Calculated properties

When a nanosheet of niobium selenide NbSe₂ (ε_biax = +0.75% in plane) is calculated with GGA-PBE, the work function is 5.56 eV. When NbVO5 (space group Cm) (+2.25% shear strain between [010] and [100]) is calculated with r²SCAN, the mean electron effective mass is 1.48 m_e. We ran GGA-PBEsol on Ru4CSi3 (space group R3) and found that its bulk modulus is 228 GPa. When Bi₃SbS₆ (space group No. 160) is calculated with PET-MAD-S 1.6+D3(BJ) (machine-learned potential), the elastic constant C44 is 20.36 GPa and the Poisson's ratio (Hill average) is 0.265. When AsTe (space group No. 225) (under biaxial strain of +1% in the (001) plane, other dimensions fixed) is calculated with GGA-PBEsol, the mean distance to the nearest neighbour is 2.925 Å, the shortest distance from Te to its first shell of neighbours is 2.925 Å and the longest distance from Te to its first shell of neighbours is 2.954 Å. We ran MACE-MPA-0 (machine-learned potential) on Ga₈P₂As₃Sb₃ (space group No. 156) (remark: without LO-TO splitting) and found that its highest zone-center phonon frequency is 351 cm-1. We ran vdW-DF-cx on Mo₂S₃Se (space group No. 156) (ε_[0001] = -1%, uniaxial) and found that its mean electron effective mass is 0.60 m_e. We ran GFN1-xTB (tight binding) on the indium gallium aluminum phosphide InGaAl₂P₄ (space group No. 6) (ε_[010] = -1.5%, uniaxial) and found that its energy relative to the unstrained cell is 1.535 meV/atom and its uniaxial stress, positive in tension is -1.463 GPa. We ran WC on Mg₂Pt intermetallic (space group No. 180) (under biaxial strain of +2% in the (10-10) plane, other dimensions fixed) and found that its density of states within about 0.4 eV of the Fermi level is 0.346 states/eV per atom. In the lab, C (Fd-3m) shows a smallest direct gap of 7.02 eV (diamond, single crystal, 295 K, reflectance). We ran LDA on C (space group No. 227) and found that its computed smallest direct gap is 5.643 eV. When Si₆C₅Ge (space group No. 25) is calculated with GGA-PBEsol, the computed band gap is 0.00 eV. When Ga₄NPAs₂ (space group No. 8) is calculated with GGA-PBE, the formation energy is -0.24 eV/atom.